GaAg2SrS4, (100) thin film, about 10 Å thick (on the ordered crystal's own axes); HSE06; WF 6.39 eV
BiZnMg (C2/m), free-standing 2D crystal, 1 layer; vdW-DF3-opt2 (remark: doubtful); WF 4.31 eV
Zn2AuLa3 (P4/mmm), (110) slab, 10.5 Å film; HISS; WF 2.97 eV
IrB (iridium monoboride) (Cmcm), (100) slab, 4.0 Å film; TASK; WF 4.81 eV
Al2PdLa2 (C2/m), (110) slab, 8.4 Å film; r2SCAN; WF 3.26 eV
IrLaAs2, (11-20) thin film, about 10 Å thick (on the ordered crystal's own axes); PBEsol+SOC; WF 3.83 eV
Mg2InBi (Pmmn), (100) surface, 10.6 Å film; r2SCAN+D4+SOC (remark: doubtful: the cells may differ in a second way, such as a distortion that only some of them made, so their differences needn't come from the stated change); WF 3.68 eV
Ni2Pt2Fe (R3m), (11-20) slab, 8.0 Å film; r2SCAN+rVV10; WF 4.75 eV
Ti2CoSe4 (C2/m), (110) slab, 10.0 Å film; r2SCAN (remark: doubtful); WF 4.93 eV
HfCu4Zn4 (I4/mmm), (100) surface, 12.6 Å film; PBEsol; WF 4.76 eV
Mg2Sn5 (P4/mbm), (100) surface, 10.4 Å film; PBEsol; WF 4.07 eV
Zn2MgSrGe2, (11-20) thin film, about 9 Å thick (on the ordered crystal's own axes), with Ag for the outermost Zn; MS1; WF 3.81 eV
BiInCuCo (Pmc21), (010) slab, 11.0 Å film; BEEF-vdW; WF 4.39 eV
RuWO5 (Pmma), (100) surface, 9.6 Å film; HSE06 (remark: doubtful: the k-mesh, or the interpolation on it, may be too coarse); WF 4.51 eV
AuAsTe, (010) thin film, about 8 Å thick (on the ordered crystal's own axes); rVV10; WF 4.64 eV
RuCrNb2N2 (P4mm), (110) slab, 8.5 Å film; r2SCAN; WF 3.68 eV
CoRuSc4 (I422), (100) slab, 12.5 Å film; HSE06; WF 2.62 eV
Ga2Cu3Au6 (P-1), (100) slab, 13.7 Å film; PBEsol (remark: doubtful: the cells may differ in a second way, such as a distortion that only some of them made, so their differences needn't come from the stated change); WF 4.78 eV
MgNiIn (Pnma), (100) surface, 17.0 Å film; r2SCAN+rVV10; WF 4.11 eV
AuTe2Cl (Cm), (010) surface, 4.0 Å film; r2SCAN (remark: doubtful); WF 5.66 eV
Zr6CO2, (10-10) film, about 15 Å thick (on the ordered crystal's own axes), with S for the outermost O; HSE06; WF 3.30 eV
CoNb2Si2 (C2/m), (010) slab, 7.3 Å film; r2SCAN+rVV10; WF 4.62 eV
La4SrSe5 (I4/mmm), (001) slab, 15.1 Å film; r2SCAN; WF 2.42 eV
MgPd6Ga8 (R-3), (10-11) surface, 11.8 Å film; r2SCAN; WF 4.53 eV